DFT results

Within HISS, the oxygen vacancy with adjacent nitrogen substitution (2 N for 2 O) close to the interface of amorphous SiO2 on amorphous InGaZnO4 (model 2) (within non-crystalline InGaZnO4, 6.6 Å from interface no. 1) (remark: one site in one model; shallow levels aren't counted; the defect moves or rebonds away from this site; includes a wider rearrangement of the stack) is found to have a stable defect charge at EF − EV = 0, with EV that of a-InGaZnO4 of 4 e and an equilibrium defect charge in the n-type limit, EF = EC of amorphous InGaZnO4 of 0.00 e.